Crystal; Space group; Case; Method; Result
Ca2Ir2RuAu; C2/m; -; vdW-DF-cx; density of states N(E) averaged over approximately E_F ± 0.4 eV 0.863 states/eV per atom
Si5Ge2CSn2; Cm; -; rSCAN; density of states N(E) averaged over approximately E_F ± 0.4 eV 0.050 states/eV per atom
Ca2MnPd3As4; P-4m2; neutral Mn on the Pd site (MnPd) (4-fold site), cell size N_atoms = 30; BEEF-vdW; "density of states N(E) averaged over approximately E_F ± 0.4 eV 0.437 states/eV per atom; spin polarisation near the Fermi level -11.52 %; total spin magnetic moment of the cell 15.5 μ_B; highest spin moment of any atom 3.732 μ_B"
MoIr3; P63/mmc; La dopant on a Mo site (LaMo), 1-in-6 replacement; DFT (PBEsol); density of states N(E) averaged over approximately E_F ± 0.4 eV 0.585 states/eV per atom
TiCoNiZn; F-43m; Pt dopant on a Co site (PtCo), 1-in-8 replacement; DFT-LDA; density of states N(E) averaged over approximately E_F ± 0.4 eV 0.769 states/eV per atom
V5BGe3; P63/mcm; -; OFR2; density of states N(E) averaged over approximately E_F ± 0.4 eV 0.729 states/eV per atom
NaCl-type ScS; -; B dopant on a S site (BS), 6.25% B doping; DFT (PBEsol); density of states N(E) averaged over approximately E_F ± 0.4 eV 0.493 states/eV per atom
NbVAl6; P4/mmm; -; r2SCAN meta-GGA; density of states N(E) averaged over approximately E_F ± 0.4 eV 0.196 states/eV per atom
CaLaPd4Ge2; P-6m2; -; SG4; density of states N(E) averaged over approximately E_F ± 0.4 eV 0.575 states/eV per atom
Sc9ZrAl2; P4/mmm; -; EV93; density of states N(E) averaged over approximately E_F ± 0.4 eV 1.320 states/eV per atom
YPt3P; I4mm; neutral Y on the Pt site (YPt) (12-fold site), cell size N_atoms = 25; r2SCAN-L; density of states N(E) averaged over approximately E_F ± 0.4 eV 0.432 states/eV per atom
ScNiZn3; Pm-3m; neutral Zn-on-Ni antisite, 30-atom cell; r2SCAN meta-GGA; density of states N(E) averaged over approximately E_F ± 0.4 eV 0.444 states/eV per atom